{"compound": "reaction Ru(EtCp)(dmpd)* → Ru(CH3C(CH)CHC(CH2)CH3)(EtCp)* + H* on Ru(0001) precovered with 1.3 dmpd per nm²", "system": "1.59 nm² cell, dmpd: 2,4-dimethylpentadienyl", "method": "rev-vdW-DF2", "remark": "this method missed its lab check on clean surfaces' barriers; it binds differently on the clean surface", "transition-state energy relative to that on the clean surface, both referenced to the gas phase [eV]": 0.62}
{"compound": "NH3* → NH2* + H* on Mo(110) already carrying 2.9 × 10¹⁴ (CH3)3CN/cm²", "system": "A = 1.75 nm²", "method": "optB88-vdW//rev-vdW-DF2", "remark": "the same calculation in rev-vdW-DF2 missed its lab check on clean surfaces' barriers; the clean surface's cell may differ in width", "transition-state energy relative to that on the clean surface, both referenced to the gas phase [eV]": 0.17}